Computed values

DFT-r2SCAN predicts that CaMgZnF6 [P-31c] has a volume of 12.7 Å3/atom. r²SCAN+rVV10 gives TiK2Sb2S6 [C2/m] an electron effective mass along the a axis of 1.8 m₀, a m_e*[010] of 3.2 m₀ and a conduction-band effective mass normal to the (001) plane of 30 m₀. DFT-r2SCAN predicts that SrAuSn [Pnma] has a mean Bader charge on strontium atoms of 1.40 e, a mean Bader charge on gold atoms of -1.13 e and a mean Bader charge on tin atoms of -0.27 e. DFT-r2SCAN gives SrPd3Ga2 [P6/mmm] an incompressibility of 111 GPa. r²SCAN+U+rVV10 gives PdFe2TlBr8 [Cm] a valence band edge splitting ΔE_v between spin channels of 0.51 eV and an energy separation between the spin-up and spin-down conduction band minima of 0.18 eV. DFT-r2SCAN predicts that Cu2Pt5Si [Pbam] has an absorptive part of the interband relative permittivity at 0.5 eV of 83, an absorptive part of the interband relative permittivity at 0.75 eV of 68, an absorptive part of the interband relative permittivity at 1 eV of 52, an absorptive part of the interband relative permittivity at 1.25 eV of 40, an absorptive part of the interband relative permittivity at 1.5 eV of 31 and an absorptive part of the interband relative permittivity at 2 eV of 20. DFT-r2SCAN gives PtPdCoFe [I-4m2] a 3d-projected local density of states at the Fermi level per eV per iron atom of 0.40, a 3d-projected local density of states at the Fermi level per eV per cobalt atom of 0.62, a 4d-projected local density of states at the Fermi level per eV per palladium atom of 0.14 and a 5d-projected local density of states at the Fermi level per eV per platinum atom of 0.18. DFT-r2SCAN gives Cu2Pt2La3Si4 [Immm] an unscreened Drude plasma frequency ħω_p of 3.38 eV, a lowest bare plasma energy over all polarisations of 2.87 eV, a lowest plasmon energy ħω_pl of 14.42 eV, a solar absorptance at zero transmittance of 48 %, a T_lum (film thickness 10 nm) of 37 % and a width of the photon-energy range with hyperbolic dispersion of 0.00 eV. DFT-HSE06 gives HgNa2K2Sb2 [R-3m] a computed band gap of 1.40 eV. DFT-r2SCAN gives AlAuDy [Pnma] an absorptive part of the interband relative permittivity at 3 eV of 8.8 and an absorptive part of the interband relative permittivity at 5 eV of 8.5. DFT-r2SCAN predicts that Cu2NdSi2 [I4/mmm] (remark: 4f levels left out) has a computed band gap of 0.00 eV. r²SCAN+U shifted to the HSE06 gap predicts that U2Cm3O10 [Cm] has a refractive index along the b axis at 589 nm of 2.55, an index of refraction along a at a wavelength of 589 nm of 2.62 and a refractive index n for 589 nm light polarised normal to (001) of 2.66. r²SCAN+rVV10 shifted to the HSE06 gap predicts that K7O2IBr2 [I4/mmm] has a computed absorption onset energy minus bandgap of 0.22 eV, a direct absorption edge (α = 10 μm⁻¹) of 5.26 eV, a 589 nm absorption coefficient due to k-conserving transitions of 0.00 per μm and a limiting efficiency of a 0.5-micrometre-thick solar cell based on the direct absorption spectrum of 13.4 %. r²SCAN+rVV10 predicts that GaBaSbS4 [P21/m] has an unsigned quadrupole coupling constant (QCC) of Ga of 20.1 MHz, a highest pure quadrupole resonance frequency of gallium of 10.1 MHz, a zz component of the Sb electric-field-gradient tensor in its principal axis system of -22.3 ×10²¹ V/m², a η_Q(Sb) of 0.31, an unsigned quadrupole coupling constant (QCC) of Sb of 293 MHz and a highest pure quadrupole resonance frequency of antimony of 86.2 MHz. DFT-r2SCAN gives Ta4SrS8 [C2/m] an E_form of -1.39 eV per atom. DFT-HSE06 gives ScBaF5 [C2/c] a computed direct gap E_g^dir of 8.39 eV and a computed SOC-corrected band gap of 8.39 eV. DFT-r2SCAN predicts that Pd4NiFe [C2/m] has a Fe 3d orbital occupancy per atom of 6.4, an occupied Fe 3d band center relative to the Fermi level of -3.77 eV, a Ni 3d orbital occupancy per atom of 8.7, an occupied Ni 3d band center relative to the Fermi level of -2.17 eV, a Pd 4d orbital occupancy per atom of 9.3 and an occupied Pd 4d band center relative to the Fermi level of -3.00 eV. DFT-r2SCAN gives AgPt9Fe2 [P4/mmm] a NN Fe–Pt separation of 2.68 Å, a first-neighbor distance r(Pt–Pt) of 2.73 Å and a NN Pt–Ag separation of 2.77 Å. r²SCAN+rVV10 shifted to the HSE06 gap gives CdNa6Br6Cl2 [Fm-3m] a direct absorption edge (α = 10 μm⁻¹) of 5.58 eV, a 589 nm absorption coefficient due to k-conserving transitions of 0.00 per μm and a limiting efficiency of a 0.5-micrometre-thick solar cell based on the direct absorption spectrum of 0.0 %. DFT-HSE06 predicts that Ti2Al4C5 [R-3m] has a computed band gap of 0.00 eV. DFT-r2SCAN predicts that Mo6Ta [I4/mmm] has a width of the photon-energy range with hyperbolic dispersion of 0.00 eV and a mean interband ε″ (800–2500 nm) of 54. DFT-r2SCAN gives TiErSi [P4/nmm] (remark: metallic, and in good metals electrons carry most of the heat) a bulk-to-shear modulus ratio of 1.59, a longitudinal speed of sound of 5.20 km s⁻¹, a speed of sound (transverse waves) of 3.04 km s⁻¹, a mean sound velocity v_m of 3.37 km s⁻¹, a T_D of 369 K and a κ_ph,min of 0.85 W/(m K). DFT-r2SCAN gives Ag2CsAsO4 [I-42m] a zz component of the Cs electric-field-gradient tensor in its principal axis system of -2.14 ×10²¹ V/m², a η_Q(Cs) of 0.00, an unsigned quadrupole coupling constant (QCC) of Cs of 0.177 MHz, a highest pure quadrupole resonance frequency of cesium of 0.038 MHz, a zz component of the Ag electric-field-gradient tensor in its principal axis system of 8.41 ×10²¹ V/m² and a η_Q(Ag) of 0.00. DFT-r2SCAN predicts that PtTc3 [P63/mmc] has an E_form of -0.31 eV per atom.